Computed values

With r2SCAN meta-GGA, we obtain for Mg$_{7}$Si$_{2}$Bi$_{2}$ [Fd-3m, No. 227] a magnetization M of 0.00 μ_B/atom.

Calculations on YMg$_{3}$Hf$_{12}$C$_{4}$N$_{12}$ [R-3m, No. 166] with r2SCAN meta-GGA yield a minimum plasma energy over polarizations of 4.90 eV, a middle principal plasma frequency normalised by the highest of 1, a solar-weighted absorptance of a planar surface of 51 %, a daylight transmittance at a film thickness of 200 nm of 6 %, a plasmonic quality factor −ε$_{1}$/ε$_{2}$ at 555 nm of 0.00 and an optical reflectivity at a wavelength of 555 nm of 9 %.

Calculations on ZnGeN2 [I-42d] (carriers: electrons) with a model fitted to full electron-phonon transport (PBEsol, on bands fitted to HSE06's) yield a maximum n-type power factor (direction-averaged, from a model fitted to full matrix elements) of 13 μW/(cm K²).

Calculations on Rb$_{2}$HfO$_{3}$ [Cmce, No. 64] with r2SCAN0 yield a ΔE$_{f}$ of -2.60 eV/atom.

Calculations on Sc6TeO12 [R-3] with r2SCAN meta-GGA yield a calculated bandgap energy of 2.96 eV.

With HSE06+D3, we obtain for Cu3SbTe2Br2 [Pmma] a ΔE$_{f}$ of -0.09 eV/atom.

With Boltzmann equation in PET-MAD, on a structure that the potential relaxed and DFT didn't, we obtain for Hf$_{2}$ZrN$_{4}$ [C2/m, No. 12] (temperature: 300) a direction-averaged lattice thermal conductivity at 300 K from the phonon BTE with a machine-learning interatomic potential of 12.68 W/mK, a κ$_{L}$ along the highest-κ$_{L}$ direction (BTE, MLIP, 300 K) of 15.85 W/mK, a smallest eigenvalue of κ$_{lat}$ (ML potential, phonon BTE, T = 300 K) of 10.38 W/mK, an anisotropy factor κ$_{lat}$(max)/κ$_{lat}$(min) at T = 300 K from the BTE with MLIP force constants of 1.53, a κ$_{L}$,avg (300 K, isotopically pure, BTE, MLIP) of 12.82 W/mK and an average phonon linewidth as a percentage of frequency at 300 K from a BTE calculation with a machine learning potential (MLP) of 1.56 %.

With r2SCAN meta-GGA, we obtain for ordered ZnSnAs$_{0.5}$P$_{1.5}$ [C2, No. 5] a lattice thermal conductivity along the most conductive direction at 300 K (BTE, r2SCAN) of 27.05 W/mK.

Calculations on ZnGa$_{2}$GeN$_{4}$ [Pmn2$_{1}$, No. 31] (temperature: 300) with Boltzmann equation in the hybrid HSE06 yield an average lattice thermal conductivity at 300 K (HSE06) of 92.7 W/mK, a LTC in the most thermally resistive direction at 300 K from the phonon Boltzmann equation at the HSE06 level of 90.14 W/mK, a highest-to-lowest directional ratio of lattice thermal conductivity κ$_{l}$ at 300 K obtained by solving the BTE with HSE06 of 1.06, a mode-averaged relative phonon linewidth ⟨Γ/ω⟩ (HSE06 + BTE, 300 K) of 0.45 % and an off-diagonal share of the lattice thermal conductivity at 300 K in an HSE06 BTE calculation of 0.26 %.

Calculations on PtSiS [R3m, No. 160] (temperature: 300) with r2SCAN+D4 yield a lattice thermal conductivity along the most conductive direction at 300 K (BTE, r2SCAN) of 66.29 W/mK, an average LTC at 300 K excluding isotope scattering, from r2SCAN Boltzmann transport calculations of 60.36 W/mK, a four-phonon scattering rate of heat-carrying phonons normalized to their total rate at 300 K (Boltzmann equation, r2SCAN functional) of 6.2 %, a Λ$_{50}$ at 300 K (phonon BTE, r2SCAN) of 306.5 nm, an a-axis lattice thermal conductivity at 300 K (r2SCAN, phonon BTE) of 66.29 W/mK and a b-axis lattice thermal conductivity at 300 K from the Boltzmann transport equation with r2SCAN of 66.29 W/mK.

Calculations on CuO [Pbam, No. 55] (temperature: 300) with Boltzmann equation in the hybrid HSE06 yield a mode-averaged relative phonon linewidth ⟨Γ/ω⟩ (HSE06 + BTE, 300 K) of 0.94 % and an off-diagonal share of the lattice thermal conductivity at 300 K in an HSE06 BTE calculation of 2.21 %.

Calculations on InTaBr$_{3}$ [R-3, No. 148] with r2SCAN meta-GGA yield a ΔE$_{f}$ of -0.86 eV/atom.

Calculations on InGeSiP [Pmc2$_{1}$, No. 26] with r2SCAN+rVV10 yield a bulk elastic modulus of 75 GPa.

With r2SCAN meta-GGA, we obtain for Mg$_{3}$BiN [Pm-3m, No. 221] a crystallographic density D$_{x}$ of 5.79 g cm⁻³, a formation energy ΔE$_{cp}$ relative to the most competing phases of -12 meV atom⁻¹ and a cohesive energy E$_{c}$ of 3.08 eV/atom.

Calculations on antifluorite Rh$_{2}$As with G0W0@r2SCAN yield a τ$_{e}$ at 2 eV (G₀W₀) of 11.3 fs, an electron IMFP at 2 eV (G0W0) of 7.1 nm, an electron IMFP at 5 eV (G0W0) of 2.2 nm, a G0W0 quasiparticle lifetime of holes 2 eV below the Fermi level of 5.4 fs and an inelastic scattering length of holes at 2 eV in the G0W0 approximation of 1.6 nm.

Calculations on the (311) surface of Li2MgAg [Fm-3m] with r2SCAN meta-GGA yield a specific surface energy of 0.69 J/m2.

Calculations on Sc$_{6}$HfTa$_{2}$C$_{6}$N$_{3}$ [C2/m, No. 12] with r2SCAN meta-GGA yield a ΔE$_{f}$ of -1.25 eV/atom.

With r2SCAN meta-GGA, we obtain for LaMn$_{7}$O$_{12}$ [Im-3, No. 204] a ΔE$_{f}$ of -2.32 eV/atom.

With DD-r2SCANH with spin-orbit coupling, we obtain for PtInTaO$_{6}$ [P4$_{2}$nm, No. 102] a calculated bandgap energy of 3.19 eV.

Calculations on MgZnGeO$_{4}$ [Imma, No. 74] with HSE06 hybrid DFT yield a calculated bandgap energy of 4.05 eV.

With Boltzmann transport at a constant relaxation time (r2SCAN's bands fitted to HSE06's, with spin-orbit coupling), we obtain for ordered CsMg$_{0.5}$Hg$_{0.5}$Br$_{3}$ [Fm-3m, No. 225] (temperature: 600, bands: hse06, doping: 21) a power factor S²σ at optimal electron doping at 600 K for a relaxation time of 10 fs of 5.0 μW/(cm K²), a best-axis power factor S²σ at optimal electron doping at 600 K for a relaxation time of 10 fs of 5.0 μW/(cm K²), a peak σS² along the most favorable axis relative to σS² along the least favorable axis at equal n-type doping (600 K) of 1.0, a Seebeck coefficient at 600 K and a hole concentration of 10²¹ cm⁻³ in the constant relaxation time approximation of 167 μV K⁻¹, a m*$_{cond}$ (p = 10²¹ cm⁻³, T = 600 K) of 3.06 m_e and a p-type Fermi surface complexity factor N$_{v}$*K* (10²¹ cm⁻³, 600 K) of 1.3.

With r2SCAN meta-GGA, we obtain for Ta$_{10}$Ga$_{5}$GeC$_{2}$ [Pmma, No. 51] a magnetization M of 0.00 μ_B/atom.

With Boltzmann equation in r2SCAN, we obtain for delafossite CuAlO$_{2}$ [R-3m, No. 166] (temperature: 300) an average frequency-normalised phonon linewidth at 300 K (Boltzmann transport, r2SCAN) of 1.78 % and a proportion of κ$_{L}$ due to wave-like phonon tunnelling at 300 K (Boltzmann equation, r2SCAN) of 0.25 %.

With r2SCAN+DMFT at 600 K with a fixed double counting, we obtain for TaCo$_{3}$ [P6$_{3}$/mmc, No. 194] (double counting: fixed, bands: r2scan, kelvin: 600) a change in resistivity ρ on lowering the assumed scattering rate from Γ to Γ/10 of 82 %.